Relaxed structures from a DFT study of Ti on Si's site at the perfect screw dislocation in Si (Fd-3m)

They can include metastable forms and reference structures, such as a clean host or a free molecule. Learned potentials proposed many of the starting structures, and made any amorphous part.

The defect in the dipole's cell (Si575Ti), relaxed in r2SCAN:
576
Lattice="20.3435 -18.8596 1.9249 19.8426 18.8596 -1.9245 0 0 15.3992" pbc="T T T"
Si 28.896 9.83 -0.965
Si 13.285 8.964 -0.682
Si 26.66 9.097 -0.749
Si 24.431 5.983 -0.579
Si 13.282 6.608 -0.621
Si 24.412 13.015 -0.58
Si 17.769 5.878 -0.461
Si 19.987 6.686 -0.455
Si 19.975 9.043 -0.496
Si 15.505 9.773 -0.549
Si 22.196 9.85 -0.543
Si 15.501 12.131 -0.515
Si 22.189 12.208 -0.488
Si 17.72 12.935 -0.444
Si 17.803 3.523 -0.32
Si 17.695 15.29 -0.312
Si 19.907 16.107 -0.293
Si 15.751 0.366 -0.02
Si 22.418 0.42 0.018
Si 39.048 0.386 0.01
Si 19.841 18.458 -0.046
Si 13.584 -0.449 0.054
Si 5.593 0.441 0.081
Si 28.717 0.561 0.23
Si 24.633 -3.503 0.43
Si 13.514 -2.807 0.363
Si 5.485 2.784 0.36
Si 34.517 3.475 0.381
Si 32.295 2.655 0.5
Si 11.327 -3.695 0.644
Si 26.832 -2.659 0.642
Si 7.718 3.505 0.612
Si 11.314 -6.013 0.716
Si 7.711 5.878 0.71
Si 30.033 6.703 0.829
Si 29.144 -9.044 0.93
Si 29.143 -6.68 0.857
Si 30.035 9.055 0.911
Si 9.06 -6.674 1.038
Si 9.927 9.009 0.983
Si 27.787 6.06 1.145
Si 9.927 6.646 1.057
Si 31.354 -5.903 1.198
Si 27.743 3.756 1.204
Si 12.161 9.758 1.199
Si 25.548 9.858 1.23
Si 31.341 -3.526 1.295
Si 14.413 5.845 1.35
Si 25.546 12.221 1.296
Si 6.765 -2.661 1.377
Si 12.21 2.678 1.353
Si 25.557 2.893 1.397
Si 16.636 6.646 1.439
Si 23.33 6.709 1.388
Si 16.627 9.003 1.391
Si 23.322 9.068 1.365
Si 18.847 9.809 1.429
Si 14.376 12.913 1.398
Si 4.544 -3.482 1.498
Si 33.571 -2.799 1.538
Si 14.432 3.487 1.494
Si 21.111 5.904 1.474
Si 18.837 12.164 1.475
Si 21.055 12.972 1.461
Si 10.293 -0.546 1.605
Si 18.933 2.737 1.636
Si 21.145 3.547 1.605
Si 21.025 15.326 1.603
Si 33.442 -0.454 1.816
Ti 26.164 0.464 1.811
Si 2.19 0.416 1.906
Si 12.414 0.355 1.886
Si 19.024 0.387 1.908
Si 35.675 0.36 1.913
Si 16.81 -0.426 1.958
Si 6.676 -0.338 2.028
Si 23.673 -0.34 1.966
Si 19.149 -16.122 2.178
Si 21.362 -15.308 2.201
Si 21.317 -3.526 2.229
Si 16.847 -2.778 2.192
Si 21.343 -12.953 2.334
Si 19.101 -6.693 2.345
Si 14.633 -3.581 2.293
Si 23.53 -2.693 2.3
Si 35.642 2.704 2.259
Si 4.358 3.571 2.286
Si 16.879 -12.217 2.37
Si 23.563 -12.153 2.412
Si 16.877 -9.857 2.423
Si 23.564 -9.796 2.448
Si 19.1 -9.052 2.384
Si 14.642 -5.934 2.421
Si 21.322 -5.885 2.362
Si 14.654 -13.021 2.457
Si 25.787 -6.641 2.533
Si 10.159 -2.77 2.512
Si 31.133 3.477 2.54
Si 12.425 -9.074 2.617
Si 25.784 -8.994 2.59
Si 12.427 -6.728 2.628
Si 28.042 -3.526 2.649
Si 28.027 -5.89 2.726
Si 8.815 2.866 2.659
Si 31.143 5.848 2.682
Si 28.67 0.549 2.753
Si 8.713 0.56 2.933
Si 28.895 9.836 2.893
Si 7.937 -5.861 3.031
Si 28.871 2.864 3.034
Si 32.505 -6.751 3.119
Si 11.062 5.845 3.05
Si 26.666 6.724 3.137
Si 26.664 9.081 3.134
Si 7.949 -3.493 3.152
Si 30.238 -2.784 3.246
Si 11.065 3.48 3.186
Si 13.286 6.633 3.234
Si 13.278 8.996 3.173
Si 24.451 5.916 3.306
Si 15.504 9.781 3.301
Si 22.193 9.843 3.303
Si 15.494 12.138 3.334
Si 24.408 13.004 3.259
Si 24.474 3.549 3.402
Si 17.762 5.87 3.385
Si 19.982 6.678 3.388
Si 19.972 9.035 3.351
Si 22.186 12.2 3.358
Si 17.713 12.943 3.407
Si 34.705 -3.59 3.452
Si 3.392 -2.715 3.48
Si 15.574 2.699 3.475
Si 22.265 2.748 3.544
Si 17.791 3.513 3.52
Si 17.687 15.299 3.541
Si 36.917 -2.784 3.552
Si 19.899 16.111 3.562
Si 3.237 -0.376 3.82
Si 20.168 -0.401 3.845
Si 36.858 -0.431 3.782
Si 15.623 0.357 3.829
Si 22.385 0.393 3.788
Si 32.414 0.354 3.846
Si 39.068 0.385 3.833
Si 19.821 18.46 3.827
Si 26.595 -0.652 3.913
Si 13.395 -0.457 3.932
Si 5.405 0.436 3.9
Si 22.49 -16.094 4.1
Si 18.02 -15.347 4.135
Si 17.966 -3.565 4.132
Si 20.179 -2.752 4.113
Si 30.269 -0.553 4.126
Si 13.499 -2.8 4.21
Si 5.471 2.793 4.212
Si 34.502 3.484 4.243
Si 18 -12.99 4.274
Si 24.685 -12.936 4.34
Si 20.221 -12.185 4.268
Si 20.216 -9.829 4.312
Si 15.762 -6.724 4.333
Si 22.434 -6.674 4.312
Si 17.981 -5.921 4.262
Si 24.647 -3.53 4.28
Si 13.533 -12.243 4.428
Si 15.758 -9.082 4.364
Si 22.439 -9.03 4.359
Si 24.658 -5.885 4.422
Si 32.274 2.683 4.379
Si 26.91 -12.158 4.514
Si 13.539 -9.887 4.496
Si 26.911 -9.804 4.532
Si 11.265 -3.521 4.458
Si 26.917 -2.857 4.534
Si 7.658 3.681 4.499
Si 11.271 -5.895 4.553
Si 7.671 5.999 4.577
Si 29.148 -6.703 4.722
Si 30.015 6.651 4.676
Si 29.142 -9.059 4.782
Si 9.932 9.015 4.839
Si 30.019 9.016 4.755
Si 9.054 -6.661 4.898
Si 9.925 6.658 4.905
Si 31.398 -6.028 5.032
Si 27.801 5.877 5.012
Si 31.413 -3.708 5.109
Si 27.806 3.496 5.1
Si 12.16 9.772 5.078
Si 25.532 9.879 5.077
Si 25.532 12.232 5.148
Si 6.773 -2.694 5.197
Si 12.219 2.649 5.23
Si 14.412 5.832 5.197
Si 23.32 6.708 5.23
Si 16.627 9.001 5.239
Si 23.315 9.068 5.21
Si 4.55 -3.499 5.335
Si 25.583 2.75 5.338
Si 14.439 3.469 5.346
Si 21.104 5.902 5.319
Si 16.635 6.641 5.287
Si 18.849 9.808 5.276
Si 18.84 12.166 5.32
Si 14.379 12.914 5.258
Si 21.06 12.976 5.307
Si 33.592 -2.812 5.383
Si 21.132 3.544 5.442
Si 21.034 15.333 5.448
Si 8.693 0.53 5.456
Si 18.919 2.735 5.476
Si 33.616 -0.451 5.672
Si 6.572 -0.371 5.734
Si 19.003 0.383 5.713
Si 25.652 0.41 5.74
Si 16.805 -0.432 5.752
Si 23.435 -0.39 5.789
Si 2.188 0.415 5.804
Si 35.792 0.36 5.756
Si 12.31 0.324 5.877
Si 19.156 -16.126 6.022
Si 21.369 -15.318 6.047
Si 16.835 -2.783 6.029
Si 14.623 -3.592 6.136
Si 21.294 -3.538 6.075
Si 23.512 -2.731 6.139
Si 35.661 2.701 6.098
Si 4.354 3.569 6.143
Si 21.347 -12.963 6.182
Si 16.876 -12.215 6.223
Si 19.097 -9.054 6.237
Si 19.093 -6.698 6.198
Si 21.313 -5.894 6.213
Si 14.653 -13.017 6.318
Si 23.568 -12.164 6.263
Si 16.875 -9.857 6.276
Si 23.561 -9.811 6.299
Si 14.636 -5.947 6.261
Si 12.407 -9.088 6.439
Si 25.79 -9.039 6.439
Si 12.412 -6.73 6.429
Si 25.785 -6.683 6.387
Si 8.825 2.751 6.366
Si 31.114 3.485 6.425
Si 28.046 -3.608 6.531
Si 10.168 -2.88 6.505
Si 31.131 5.854 6.544
Si 28.023 -5.949 6.609
Si 30.324 -0.592 6.661
Si 28.891 9.817 6.735
Si 10.275 -0.575 6.783
Si 7.92 -5.857 6.89
Si 11.045 5.842 6.896
Si 26.652 6.724 6.936
Si 32.503 -6.732 7.019
Si 7.919 -3.493 7.031
Si 30.272 -2.901 6.962
Si 11.035 3.474 7.01
Si 13.285 8.964 7.02
Si 26.657 9.075 6.952
Si 28.907 2.756 7.054
Si 24.438 5.921 7.141
Si 13.282 6.608 7.08
Si 22.195 9.85 7.15
Si 24.411 13.015 7.119
Si 17.767 5.876 7.235
Si 19.986 6.683 7.237
Si 19.974 9.041 7.2
Si 15.504 9.773 7.15
Si 15.501 12.131 7.185
Si 22.187 12.208 7.208
Si 34.704 -3.591 7.309
Si 3.411 -2.717 7.322
Si 15.588 2.706 7.332
Si 24.451 3.561 7.253
Si 17.718 12.936 7.255
Si 36.912 -2.781 7.413
Si 22.237 2.762 7.39
Si 17.798 3.521 7.372
Si 17.694 15.292 7.388
Si 19.905 16.11 7.406
Si 32.367 0.316 7.557
Si 22.267 0.409 7.65
Si 19.837 18.46 7.65
Si 13.582 -0.451 7.746
Si 3.366 -0.374 7.678
Si 20.07 -0.407 7.692
Si 26.662 -0.391 7.734
Si 36.848 -0.431 7.672
Si 15.75 0.364 7.666
Si 39.043 0.388 7.702
Si 5.593 0.44 7.781
Si 22.483 -16.093 7.961
Si 18.03 -15.34 7.979
Si 17.946 -3.566 7.978
Si 20.157 -2.757 7.959
Si 28.77 0.538 7.984
Si 18.007 -12.987 8.121
Si 20.226 -12.183 8.114
Si 17.967 -5.922 8.111
Si 24.644 -3.518 8.123
Si 13.511 -2.81 8.06
Si 5.485 2.783 8.06
Si 34.515 3.469 8.082
Si 24.687 -12.937 8.2
Si 20.22 -9.827 8.16
Si 15.751 -9.082 8.215
Si 22.442 -9.026 8.207
Si 15.747 -6.724 8.185
Si 22.436 -6.67 8.161
Si 32.296 2.646 8.2
Si 13.521 -12.229 8.282
Si 13.522 -9.864 8.344
Si 24.66 -5.876 8.264
Si 11.325 -3.7 8.342
Si 26.864 -2.714 8.293
Si 7.719 3.502 8.313
Si 26.904 -12.142 8.415
Si 26.909 -9.794 8.414
Si 11.31 -6.019 8.415
Si 7.712 5.875 8.413
Si 30.013 6.675 8.534
Si 29.15 -9.069 8.648
Si 29.156 -6.715 8.589
Si 30.022 9.034 8.612
Si 9.057 -6.683 8.738
Si 9.93 9.001 8.698
Si 9.929 6.64 8.766
Si 31.363 -5.913 8.903
Si 27.745 3.689 8.918
Si 27.761 6.009 8.851
Si 12.163 9.756 8.904
Si 25.546 9.856 8.924
Si 31.359 -3.536 9.004
Si 14.414 5.843 9.05
Si 25.546 12.22 8.992
Si 6.764 -2.662 9.076
Si 12.212 2.676 9.054
Si 16.637 6.645 9.137
Si 23.322 6.715 9.074
Si 16.627 9.002 9.09
Si 23.318 9.072 9.055
Si 18.847 9.808 9.127
Si 14.379 12.912 9.101
Si 4.543 -3.482 9.197
Si 33.584 -2.804 9.241
Si 25.561 2.797 9.189
Si 14.433 3.485 9.194
Si 21.104 5.907 9.171
Si 18.836 12.164 9.173
Si 21.052 12.976 9.156
Si 10.298 -0.547 9.306
Si 18.917 2.737 9.333
Si 21.127 3.551 9.301
Si 21.023 15.329 9.301
Si 33.456 -0.459 9.507
Si 25.479 0.439 9.517
Si 23.324 -0.387 9.625
Si 2.188 0.418 9.604
Si 12.421 0.353 9.586
Si 18.981 0.387 9.608
Si 35.683 0.36 9.606
Si 16.781 -0.43 9.658
Si 6.677 -0.339 9.728
Si 19.148 -16.121 9.876
Si 21.362 -15.307 9.9
Si 21.277 -3.542 9.921
Si 16.837 -2.783 9.891
Si 21.343 -12.952 10.033
Si 19.088 -6.702 10.044
Si 14.625 -3.587 9.992
Si 23.487 -2.727 9.975
Si 35.647 2.704 9.958
Si 4.358 3.573 9.986
Si 16.877 -12.221 10.07
Si 23.563 -12.152 10.113
Si 16.873 -9.862 10.123
Si 23.564 -9.795 10.149
Si 19.095 -9.058 10.084
Si 14.635 -5.942 10.121
Si 21.307 -5.897 10.06
Si 14.653 -13.026 10.157
Si 25.79 -6.637 10.235
Si 10.161 -2.771 10.211
Si 31.149 3.486 10.242
Si 12.414 -9.087 10.318
Si 25.785 -8.992 10.292
Si 12.419 -6.739 10.328
Si 28.037 -3.507 10.329
Si 28.027 -5.876 10.431
Si 8.817 2.864 10.36
Si 31.151 5.852 10.383
Si 28.804 0.567 10.491
Si 8.715 0.558 10.633
Si 28.895 9.837 10.591
Si 7.937 -5.862 10.729
Si 32.508 -6.752 10.826
Si 28.901 2.875 10.759
Si 11.065 5.84 10.754
Si 26.659 6.731 10.832
Si 26.663 9.087 10.829
Si 7.95 -3.494 10.851
Si 30.244 -2.774 10.942
Si 11.068 3.475 10.889
Si 13.288 6.631 10.936
Si 13.28 8.994 10.876
Si 24.434 5.954 10.997
Si 19.971 9.037 11.049
Si 15.506 9.78 11.002
Si 22.188 9.853 10.992
Si 15.496 12.137 11.037
Si 24.409 13.006 10.956
Si 24.443 3.602 11.1
Si 17.761 5.87 11.086
Si 19.979 6.68 11.089
Si 22.184 12.207 11.052
Si 17.715 12.942 11.108
Si 34.706 -3.592 11.16
Si 3.392 -2.714 11.179
Si 15.573 2.698 11.178
Si 22.242 2.774 11.248
Si 17.789 3.513 11.225
Si 17.688 15.299 11.243
Si 36.918 -2.784 11.256
Si 26.768 -0.352 11.334
Si 19.9 16.11 11.263
Si 3.236 -0.375 11.518
Si 36.861 -0.43 11.482
Si 15.627 0.358 11.543
Si 22.278 0.423 11.53
Si 39.07 0.386 11.532
Si 19.821 18.46 11.529
Si 13.398 -0.456 11.639
Si 20.096 -0.4 11.561
Si 5.404 0.437 11.598
Si 32.483 0.356 11.557
Si 22.489 -16.093 11.799
Si 18.023 -15.345 11.835
Si 17.958 -3.567 11.834
Si 20.168 -2.751 11.816
Si 30.364 -0.546 11.84
Si 13.501 -2.8 11.913
Si 5.471 2.794 11.911
Si 34.512 3.49 11.944
Si 18.003 -12.988 11.974
Si 24.686 -12.933 12.04
Si 20.224 -12.18 11.968
Si 20.22 -9.822 12.012
Si 15.759 -6.723 12.034
Si 22.44 -6.659 12.01
Si 17.977 -5.922 11.963
Si 24.636 -3.488 11.962
Si 13.537 -12.239 12.127
Si 15.758 -9.081 12.064
Si 22.443 -9.019 12.058
Si 24.663 -5.852 12.113
Si 26.849 -2.657 12.095
Si 32.289 2.684 12.08
Si 26.911 -12.155 12.214
Si 13.54 -9.885 12.196
Si 26.911 -9.8 12.232
Si 11.267 -3.521 12.159
Si 7.659 3.681 12.198
Si 11.271 -5.895 12.253
Si 7.671 5.999 12.276
Si 29.142 -6.68 12.425
Si 30.022 6.665 12.372
Si 29.138 -9.043 12.486
Si 9.931 9.019 12.535
Si 30.024 9.027 12.455
Si 9.054 -6.66 12.596
Si 9.925 6.661 12.603
Si 31.395 -6.019 12.735
Si 27.803 5.911 12.71
Si 31.396 -3.698 12.815
Si 27.807 3.54 12.792
Si 12.159 9.775 12.777
Si 25.532 9.888 12.773
Si 25.533 12.239 12.845
Si 6.774 -2.693 12.895
Si 12.222 2.647 12.933
Si 14.414 5.831 12.898
Si 23.306 6.747 12.918
Si 16.629 9 12.94
Si 23.308 9.095 12.902
Si 4.551 -3.498 13.033
Si 25.571 2.836 13.019
Si 14.442 3.469 13.05
Si 21.101 5.912 13.023
Si 16.636 6.641 12.99
Si 18.851 9.808 12.977
Si 18.842 12.165 13.02
Si 14.378 12.915 12.959
Si 21.062 12.975 13.007
Si 33.584 -2.811 13.088
Si 21.037 15.331 13.148
Si 8.694 0.53 13.155
Si 25.634 0.487 13.18
Si 18.919 2.738 13.183
Si 21.128 3.554 13.158
Si 33.648 -0.452 13.391
Si 6.572 -0.37 13.432
Si 16.814 -0.427 13.475
Si 23.446 -0.363 13.457
Si 2.188 0.415 13.504
Si 19.014 0.389 13.459
Si 35.815 0.363 13.467
Si 12.312 0.324 13.582
Si 19.158 -16.124 13.722
Si 21.371 -15.314 13.747
Si 16.842 -2.778 13.738
Si 14.629 -3.587 13.84
Si 21.298 -3.524 13.778
Si 23.514 -2.706 13.832
Si 35.667 2.704 13.8
Si 4.355 3.571 13.841
Si 21.351 -12.958 13.882
Si 16.881 -12.209 13.923
Si 19.101 -9.047 13.937
Si 19.099 -6.69 13.898
Si 21.319 -5.882 13.912
Si 14.659 -13.011 14.017
Si 23.571 -12.156 13.962
Si 16.879 -9.851 13.975
Si 23.565 -9.799 13.997
Si 14.64 -5.942 13.963
Si 12.412 -9.081 14.139
Si 25.793 -9.019 14.133
Si 12.415 -6.724 14.13
Si 25.788 -6.656 14.075
Si 8.825 2.752 14.065
Si 31.114 3.488 14.12
Si 27.978 -3.465 14.175
Si 10.17 -2.878 14.205
Si 31.136 5.861 14.239
Si 28.003 -5.851 14.278
Si 30.343 -0.57 14.368
Si 10.275 -0.574 14.483
Si 7.921 -5.853 14.588
Si 11.045 5.842 14.593
Si 26.657 6.754 14.635
Si 32.5 -6.728 14.718
Si 7.92 -3.49 14.73
Si 30.24 -2.875 14.657
Si 28.893 2.792 14.744
Si 11.034 3.474 14.708
Si 24.432 3.648 14.917
Si 34.699 -3.59 15.011
Si 3.412 -2.717 15.021
Si 15.592 2.707 15.036
Si 36.91 -2.782 15.115
Si 26.674 -0.427 15.06
Si 22.259 2.765 15.092
Si 32.38 0.331 15.262
Si 3.366 -0.375 15.377
Si 20.175 -0.383 15.415
Si 36.855 -0.432 15.384
Si 22.484 -16.092 15.661
Si 18.035 -15.338 15.68
Si 17.969 -3.552 15.683
Si 20.186 -2.737 15.672
Si 18.01 -12.983 15.821
Si 20.229 -12.178 15.814
Si 17.979 -5.91 15.813
Si 24.688 -12.933 15.898
Si 20.224 -9.822 15.859
Si 15.757 -9.074 15.914
Si 22.445 -9.019 15.906
Si 15.757 -6.716 15.885
Si 22.442 -6.662 15.86
Si 13.526 -12.223 15.979
Si 13.528 -9.857 16.043
Si 24.666 -5.863 15.959
Si 26.904 -12.135 16.111
Si 26.908 -9.786 16.107
